Within DFT (PBE), Te substituting for P in Al2PAs [P3m1] (under +1.2% of biaxial strain in the (0001) plane, 1 in 9) is found to have a lattice parameter a of 4.011 Å, a unit cell dimension c of 6.513 Å, an average distance from the impurity site to the 4 nearest atoms of 2.708 Å and a relative change in mean atomic volume of 0.407 %. A nanosheet of Sr2SbPSe6 was studied in MS2, where its EA equals 4.16 eV. RbAuO [I4/mmm, #139] was studied in DFT (PBEsol), where its lattice parameter a equals 9.872 Å and its unit cell dimension c equals 5.801 Å. Within HSE06 hybrid DFT, the (100) surface of Zn5S3SeTe [Imm2] (3.9 Å film) is found to have a calculated band gap of 2.77 eV. SnGe4 [Imm2] was studied in DFT (PBEsol), where its lattice parameter a equals 4.141 Å, its unit cell dimension b equals 20.68 Å and its unit cell dimension c equals 5.863 Å. Within r2SCAN+D3(BJ), a nanosheet of ordered GaSe0.5S0.5 [R3m, #160] (2 layers) (remark: doubtful) is found to have an ionization potential of 6.18 eV. The (0001) surface of SnGe [R-3m] (14.4 Å film, hydrogen-capped) was studied in DFT (PBE), where its slab thickness between the outermost non-H nuclei equals 11.35 Å and its d_min (non-H atoms only) equals 2.488 Å. Within DFT-LDA, a (110) film of FeAl (about 8 Å thick) is found to have a density of states within about 0.2 eV of the Fermi energy of 1.085 states/eV per atom, a degree of spin polarisation around EF of -60.05 % and a maximum atom-resolved spin moment of 1.953 Bohr magnetons.